Crystal; System; Functional; Remark; E_a from the adsorbed state [eV]; Apparent activation energy (TS relative to the separated reactants) [eV]; Reverse barrier from the adsorbed products [eV]; Overall energy barrier including desorption (largest rise from any state to a later one) [eV]
α-cristobalite SiO2(101) with 4.9 Q3 silanols (single Si-OH) per nm²; reaction Cr(CO)6 → Cr(CO)5* + CO (neutral ligand's displacement), 1.63 nm² cell; ωB97M-V//r²SCAN+rVV10; not checked against measurements; 1.49; 0.94; 0.61; 1.49